Calculated properties

At the r2SCAN+rVV10 level, SrCu₂Ga (space group R3̄m) (face: (1 1 0)) shows a surface energy γ of the (110) face with its energetically favored termination of 0.87 J/m2.